When CdNa4P2(10-11) surface (R-3m, rhombohedral) (outermost layer Na, subsurface Na and P) is calculated with r²SCAN+rVV10, the surface energy γ is 0.35 J/m^2.

We ran r²SCAN on GaPd4Mg3(114) surface (I4/mmm, tetragonal) (outermost layer GaPd4Mg3, subsurface GaPd4Mg3) and found that its surface energy γ is 1.15 J/m^2.

We ran r²SCAN on BaPO3F(10-1) surface (P21/c, monoclinic) (outermost layer OF, subsurface F) and found that its surface energy γ is 0.37 J/m^2.

We ran r²SCAN on ZnCaO2(001) surface (Pnma, orthorhombic) (outermost layer O, subsurface Zn) and found that its surface energy γ is 1.37 J/m^2.